Simulation summary

When amorphous SiO2/largely crystalline HfO2 with an oxide layer of 50% Yb and 50% Zr, at 3.6×10¹⁴ cations/cm² is calculated with r²SCAN (remark: a learned potential made the glass; this method failed its lab check), the Vth change is -0.121 V, the thickness increase is 1.297 Å and the (E − E_crystalline oxide) per cation is 0.165 eV.

When amorphous SiO2/largely crystalline HfO2 with an oxide layer of 50% In and 50% Na is calculated with r²SCAN (remark: a learned potential made the glass), the Vth change is -0.918 V, the thickness increase is 1.966 Å and the (E − E_crystalline oxide) per cation is -0.521 eV.

When amorphous SiO2/predominantly crystalline HfO2 with an oxide layer of 75% aluminum and 25% silver is calculated with r²SCAN (remark: a learned potential made the glass), the Vth change is -0.353 V, the thickness increase is 1.990 Å and the (E − E_crystalline oxide) per cation is 0.341 eV.

When amorphous SiO2/predominantly crystalline HfO2 with an oxide layer of 75% calcium and 25% phosphorus is calculated with r²SCAN (remark: a learned potential made the glass), the Vth change is -0.690 V, the thickness increase is 2.470 Å and the (E − E_crystalline oxide) per cation is -0.898 eV.

When amorphous SiO2/predominantly crystalline HfO2 with an oxide layer of 50% gadolinium and 50% holmium is calculated with r²SCAN (remark: a learned potential made the glass), the Vth change is -0.358 V, the thickness increase is 2.576 Å and the (E − E_crystalline oxide) per cation is -0.054 eV.

We ran r²SCAN on amorphous SiO2/predominantly crystalline HfO2 with an oxide layer of 75% tin and 25% cerium (remark: a learned potential made the glass) and found that its Vth change is -0.170 V, its thickness increase is 2.841 Å and its (E − E_crystalline oxide) per cation is 0.749 eV.

When amorphous SiO2/predominantly crystalline HfO2 with an oxide layer of 75% ytterbium and 25% titanium is calculated with r²SCAN (remark: a learned potential made the glass), the Vth change is -0.137 V, the thickness increase is 2.450 Å and the (E − E_crystalline oxide) per cation is 0.196 eV.

When amorphous SiO2/largely crystalline HfO2 with a mixed oxide layer of 50% Ta and 50% Zr at 10.9×10¹⁴ cations/cm² is calculated with r²SCAN (remark: a learned potential made the glass; this method failed its lab check), the Vth change is -0.177 V, the thickness increase is 4.403 Å and the (E − E_crystalline oxide) per cation is 0.285 eV.

When amorphous SiO2/predominantly crystalline HfO2 with an oxide layer of 50% calcium and 50% zirconium is calculated with r²SCAN (remark: a learned potential made the glass), the Vth change is -0.482 V, the thickness increase is 2.334 Å and the (E − E_crystalline oxide) per cation is -0.205 eV.

When amorphous SiO2/largely crystalline HfO2 with an oxide layer of Li is calculated with r²SCAN (remark: a learned potential made the glass), the Vth change is -0.852 V, the thickness increase is 0.933 Å and the (E − E_crystalline oxide) per cation is -0.666 eV.

When amorphous SiO2/predominantly crystalline HfO2 with an oxide layer of 75% lutetium and 25% vanadium is calculated with r²SCAN (remark: a learned potential made the glass), the Vth change is -0.107 V, the thickness increase is 2.753 Å and the (E − E_crystalline oxide) per cation is 0.030 eV.

We ran r²SCAN on amorphous SiO2/largely crystalline HfO2 with an oxide layer of 75% Ta and 25% Ce (remark: a learned potential made the glass) and found that its Vth change is -0.377 V, its thickness increase is 3.251 Å and its (E − E_crystalline oxide) per cation is 0.268 eV.

When amorphous SiO2/largely crystalline HfO2 with an oxide layer of 50% Nb and 50% Tm, at 10.9×10¹⁴ cations/cm² is calculated with r²SCAN (remark: a learned potential made the glass; this method failed its lab check), the Vth change is -0.107 V, the thickness increase is 4.381 Å and the (E − E_crystalline oxide) per cation is 0.054 eV.

We ran r²SCAN on amorphous SiO2/predominantly crystalline HfO2 with an oxide layer of 75% zirconium and 25% lutetium (remark: a learned potential made the glass) and found that its Vth change is -0.093 V, its thickness increase is 2.593 Å and its (E − E_crystalline oxide) per cation is 0.369 eV.

We ran r²SCAN on amorphous SiO2/predominantly crystalline HfO2 with an oxide layer of 75% dysprosium and 25% scandium (remark: a learned potential made the glass) and found that its Vth change is -0.432 V, its thickness increase is 2.452 Å and its (E − E_crystalline oxide) per cation is 0.030 eV.

When amorphous SiO2/predominantly crystalline HfO2 with an oxide layer of 75% tungsten and 25% rubidium is calculated with r²SCAN (remark: a learned potential made the glass), the Vth change is -0.943 V, the thickness increase is 4.034 Å and the (E − E_crystalline oxide) per cation is -0.692 eV.